{"formula": "Al2BInNP3", "sg": "Cm", "xc": "PBEsol", "polycrystalline shear wave velocity [km s⁻¹]": 3.905, "elastic Debye temperature θD [K]": 507.4}
{"formula": "Cu2InAlS4", "sg": "I-42m", "xc": "mBEEF", "enthalpy of formation [eV per atom]": -0.75}
{"formula": "ScAgZnAl", "sg": "F-43m", "case": "+2% biaxial strain in the (001) plane", "xc": "r2SCAN+rVV10", "⟨vF⟩ [10⁵ m/s]": 8.164}
{"formula": "CsInTe2", "sg": "C2", "xc": "r2SCAN", "enthalpy of formation [eV per atom]": -0.88}
{"formula": "Cl8CsRb3", "sg": "Cm", "xc": "PET-OMAD-S (machine-learned potential)", "remark": "without LO-TO splitting", "maximum zone-center phonon frequency (no LO-TO splitting) [cm-1]": 343}
{"formula": "Al3As5GaTl", "sg": "Imm2", "xc": "SevenNet-0 (machine-learned potential)", "GH [GPa]": 22.68, "Young's modulus (Voigt–Reuss–Hill average) [GPa]": 60.36, "Poisson's ratio (Voigt–Reuss–Hill average)": 0.331, "longitudinal wave speed cL in a polycrystal [km s⁻¹]": 4.341, "polycrystalline shear wave velocity [km s⁻¹]": 2.183, "elastic Debye temperature θD [K]": 247.8}
{"formula": "AuInZr4", "sg": "P2/m", "xc": "HISS", "average volume per atom [Å³/atom]": 21.7}
{"formula": "seleninyl difluoride", "sg": "P1", "case": "at 3 GPa", "xc": "r2SCAN+D3(BJ)", "remark": "without LO-TO splitting", "maximum zone-center phonon frequency (no LO-TO splitting) [cm-1]": 1004}
{"formula": "Be2Mg2Se3Te", "sg": "R3m", "xc": "HSE06", "calculated direct gap Eg,dir [eV]": 2.024}
{"formula": "FeO3Sc", "sg": "Amm2", "case": "on the lattice of TiFeO3", "xc": "PBEsol+SOC", "total magnetic moment per atom [μB/atom]": 0.80}
{"formula": "MoTa8W3", "sg": "Immm", "xc": "PET-OMAD-S (machine-learned potential)", "average volume per atom [Å³/atom]": 16.8}
{"formula": "tetragonal SrZrO3", "sg": "I4/mcm", "xc": "PBEsol", "remark": "doubtful: two programs disagree under PBEsol", "enthalpy of formation [eV per atom]": -3.37, "experiment": "SrZrO3 (Pnma): formation enthalpy = -1778.2 kJ/mol (298 K)"}
{"formula": "B4CaMo", "sg": "P6/mmm", "xc": "PBEsol", "remark": "doubtful: two programs disagree under PBEsol", "ρph(300 K) in the ab plane [μΩ·cm]": 10.54, "c-axis resistivity due to electron-phonon scattering at room temperature [μΩ·cm]": 38.26, "dimensionless electron–phonon coupling λel-ph": 0.353}
{"formula": "Al4AsS3", "sg": "I4/mmm", "xc": "HSE12", "calculated energy band gap [eV]": 0.00}
{"formula": "SnPtS2Te2", "sg": "P2/m", "case": "-2.4% uniaxial strain along [100]", "xc": "r2SCAN+rVV10+SOC", "elastic strain energy [meV/atom]": 1.004, "uniaxial tensile stress (negative in compression) [GPa]": -0.468}
{"formula": "Ag3CuIn2", "sg": "Pm", "xc": "PET-OMat-S (machine-learned potential)", "enthalpy of formation [eV per atom]": 0.00}